DFT results

| Crystal | Symmetry | Case | Method | Result |
|---|---|---|---|---|
| CdHg3S2Te2 | R3m | neutral mercury-on-cadmium antisite defect (HgCd), 32-atom cell | BLYP | theoretical HOMO-LUMO energy gap ΔEHL 0.000 eV |
| In8As7Sb | I-42m | Zn substituting for In (next to 3 As and 1 Sb), 1 in 16 | DFT (r2SCAN) | theoretical HOMO-LUMO energy gap ΔEHL 0.000 eV |
| Cs2HgI4 | P21 | Se substituting for I (site 3 of 4), 1 in 16 | hybrid DFT (HSE06) | theoretical HOMO-LUMO energy gap ΔEHL 1.349 eV; total spin magnetic moment of the cell 1 μB; maximum spin magnetic moment on a single atom 0.477 μB |
| In7GaP3As5 | P1 | neutral arsenic-on-indium antisite defect (AsIn) (site 6 of 7), 32-atom cell | rev-vdW-DF2 | theoretical HOMO-LUMO energy gap ΔEHL 0.000 eV |
| zinc-blende HgSe | - | lithium dopant on a mercury site (LiHg), 6.25% Li | PBEsol+D3(BJ) | theoretical HOMO-LUMO energy gap ΔEHL 0.000 eV |
| Ga3Al2N2P3 | I-4m2 | - | DFT (LDA) | theoretical HOMO-LUMO energy gap ΔEHL 0.000 eV |
| ordered W0.5Mo0.5S2 | Cm | bismuth dopant on a molybdenum site (BiMo) (site 1 of 2), 1 in 6 | rVV10 | theoretical HOMO-LUMO energy gap ΔEHL 0.000 eV |
| C54 RuAl2 | - | sodium dopant on an aluminum site (NaAl), 1 in 32 | DFT (PBEsol) | theoretical HOMO-LUMO energy gap ΔEHL 0.000 eV |
| CsVS2O8 | P-3 | neutral oxygen vacancy (Vac_{O}) (4-fold site), 36-atom cell | HISS | theoretical HOMO-LUMO energy gap ΔEHL 4.563 eV; total spin magnetic moment of the cell 6 μB; maximum spin magnetic moment on a single atom 1.658 μB |
| In4Al3As4Sb3 | Cm | Si substituting for Al (next to 3 As and 1 Sb), 1 in 9 | hybrid DFT (HSE06) | theoretical HOMO-LUMO energy gap ΔEHL 0.000 eV |
| Bi2O2Te | I4/mmm | selenium dopant on a tellurium site (SeTe), 1 in 5 | SCAN+rVV10 | theoretical HOMO-LUMO energy gap ΔEHL 0.105 eV |
| In2AlGa5As6Sb2 | P3m1 | far pair | TM | theoretical HOMO-LUMO energy gap ΔEHL 0.000 eV |
| Ga2Al2As3Sb | Cm | neutral Sb vacancy (site 1 of 2), 48-atom cell | hybrid DFT (HSE06) | theoretical HOMO-LUMO energy gap ΔEHL 0.000 eV |
| thortveitite-type In2Ge2O7 | C2/m | Ru substituting for In, 1 in 6 | HISS | theoretical HOMO-LUMO energy gap ΔEHL 3.155 eV; total spin magnetic moment of the cell 1 μB; maximum spin magnetic moment on a single atom 0.754 μB |
| ZrSnTeS3 | - | isolated sheet | DFT (PBEsol) | theoretical HOMO-LUMO energy gap ΔEHL 0.000 eV |
| Hg2GeSiP4 | I-4 | tellurium dopant on a phosphorus site (TeP), 1 in 20 | hybrid DFT (HSE06) | theoretical HOMO-LUMO energy gap ΔEHL 0.000 eV |